First-principles data

compound	case	theory	remark	log10 of the barrier-crossing rate in s⁻¹ per vacant site from the gas phase at 100 °C and 1 Torr	log10 of the barrier-crossing rate in s⁻¹ per vacant site from the gas phase at 200 °C and 1 Torr	log10 of the barrier-crossing rate in s⁻¹ per vacant site from the gas phase at 300 °C and 1 Torr	log10 of the barrier-crossing rate in s⁻¹ per vacant site from the gas phase at 400 °C and 1 Torr
(101)-oriented alpha-cristobalite SiO<sub>2</sub> with a silanol number of 4.9 OH/nm2 (all single silanols)	reaction O-SiHMe2* + H → O-SiHMe(CH2)* + H2 (hydrogen abstraction by a radical; following O-H* + SiH2Me2 → O-SiHMe2* + H2; the grafted Si is bonded to one O of the surface), periodic cell with a 1.63 nm² cross section	transition-state theory on HSE06-D3(BJ)//r2SCAN+rVV10 with a ωB97M-V cluster correction	not checked against measurements	-0.3	0.9	1.7	2.3